At the DFT-HSE06 level, a near-interface O interstitial at Al2O3 on GaN(0001) (0.0 Å into the GaN from interface 2, the N face, (000-1), of GaN against Al2O3, bonded to 3 Ga at charge +2, bonded to 3 Al at charge -2) (remark: one site in one model; a metastable level; includes a wider rearrangement of the stack; the defect moves or rebonds away from this site; its depth differs with its charge; this method missed its lab check) shows a vertical level above valence band of GaN (charge +2 to +1) of 2.64 eV, a relaxation energy after the vertical transition (charge +2 to +1) of 0.89 eV, a vertical level above valence band of GaN (charge +1 to +2) of 0.87 eV, a relaxation energy after the vertical transition (charge +1 to +2) of 0.88 eV and a mass-weighted displacement ΔQ between the charge states (+2/+1) of 2.1 amu^½ Å.